Calculated properties

[rev-vdW-DF2] Cl1 In2 P1 (P-6m2), pressure: 2 GPa: volume change = -10.53 %
[PET-MAD-S 1.6 (machine-learned potential)] Ba1 Ge2 P2 (I4/mmm) (remark: without LO-TO splitting): top zone-centre optical mode = 185 1/cm
[rVV10] Ga4 Ge1 Te7 (P-3m1): theoretical E_g = 0.00 eV
[DFT-r2SCAN] Nb1 O8 V3 (Cm), spin-polarized, FM: DOS near E_F (about ±0.4 eV) = 0.244 states/eV per atom, spin polarisation in the vicinity of the Fermi level = 99.93 %, max. atomic spin moment m_s = 1.231 μB
[DFT-r2SCAN] In1 Lu1 Pd1 (P-62m), -1% equibiaxial strain in (0001): lattice strain perpendicular to the (0001) planes = 1.232 %
[PBE+D3(BJ)] Cu1 In1 (P4/mmm), relaxed from Cmmm (remark: doubtful: it includes the strain energy of another functional's geometry): relative total energy (P4/mmm phase taken as zero) = -0.61 meV atom⁻¹
[SevenNet-l3i5 (machine-learned potential)] In4 P1 Sb3 (P-4m2): elastic stiffness constant C44 = 18.62 GPa, Poisson's ratio from the Hill-averaged bulk and shear moduli = 0.332, estimated Vickers hardness (empirical correlation) = 2.373 GPa, polycrystalline longitudinal sound velocity = 3.454 km s⁻¹, v_t (polycrystal) = 1.734 km s⁻¹, θ_D from elastic constants = 178.8 K
[DFT-PBE] Hg2 S1 Te1 (P4/mmm), at the lattice parameters of Eu2STe (remark: without LO-TO splitting): top zone-centre optical mode = 104 1/cm
[DFT (LDA)] Au1 In1 Li1 Sn1 (F-43m) (remark: doubtful): average band velocity magnitude at E_F = 8.563 10⁵ m/s
[PBE0@PBE] Cd1 Mg2 O4 Zn1 (Pm): theoretical E_g = 3.51 eV
[DFT-PBEsol] AlB2-type YSi2: DOS near E_F (about ±0.2 eV) = 0.602 states/eV per atom
[PBE+D3] CaAg (Cmcm): DOS near E_F (about ±0.2 eV) = 0.586 states/eV per atom, average band velocity magnitude at E_F = 5.580 10⁵ m/s
[DFT-r2SCAN] fluorite CdF2 (Fm-3m): lowest optical-branch frequency at the BZ center (negative for an imaginary mode) = 223.7 1/cm, average ε_∞ = 2.647, static refractive index n(0) averaged over directions = 1.627, n_e − n_o = 0.000 [experimental value: electronic permittivity = 2.4 (fluorite, 80 K), refractive index = 1.56 (at 589 nm, 298 K)]
[DFT-PBE] Al1 As8 Ga7 (Cm), -2% equibiaxial strain in (100): longest Ga–X distance (X = first-shell neighbor) = 2.494 Å, lattice strain perpendicular to the (100) planes = 0.950 %
[HSE06@PBE] α-quartz SiO2, under uniaxial strain of -2.4% in the [0001] direction: theoretical E_g = 7.56 eV [experimental value: unstrained SiO2 (quartz, P3121): band gap = 9.0 eV (approximate)]
[DFT-PBE] Al1 N1 (F-43m): G_VRH = 121.0 GPa, E_VRH = 300.1 GPa, elastic stiffness constant C11 = 281.3 GPa, elastic stiffness constant C12 = 148.1 GPa, elastic stiffness constant C44 = 180.3 GPa [experimental value: Al1 N1 (P63mc): shear modulus = 131 GPa (ceramic, average over several tests, plate impact tests); Al1 N1 (hexagonal, P63mc): Young's modulus = 330 GPa]
[DFT-r2SCAN] Al1 Ga1 N1 P1 (R3m), pressure: 10 GPa (remark: without LO-TO splitting): top zone-centre optical mode = 600 1/cm
[revTPSS] Hg3 Se4 Zn1 (P3m1): theoretical E_g = 0.00 eV
[DFT-PBEsol] Cd3 S2 Se1 (Cm), biaxially strained by -2.25% in the (100) plane, cell otherwise fixed: electron effective mass m* = 0.10 m_0
[MACE-MPA-0+D3(BJ) (machine-learned potential)] Bi1 Sb3 Se3 Te3, 2D sheet, uniaxially strained in-plane by +3%, normal to a shortest lattice vector: strain energy = 3.520 meV atom⁻¹, 2D uniaxial stress σ (positive in tension) = 1.225 N/m
[DFT (LDA)] Ge1 Si1 (P3m1), under uniaxial strain of +2.4% in the [11-20] direction: strain energy = 5.653 meV atom⁻¹, σ (uniaxial, tension positive) = 3.618 GPa
[DFT-PBE] Cd2 Mg1 Te4 Zn1 (Cm): lattice parameter a = 15.19 Å, b = 4.582 Å, length of lattice vector c = 7.951 Å, ρ_calc = 5.026 g/cm³, average nearest-neighbor distance = 2.762 Å, β angle of the conventional unit cell = 99.97 °
[HSE06@PBE] Al1 As2 Ga1 (P3m1): theoretical E_g = 1.61 eV
[DFT-r2SCAN] Fe2 P1 Si1 (Pmc21), spin-polarized, FM: net magnetic moment μ = 0.40 μB per atom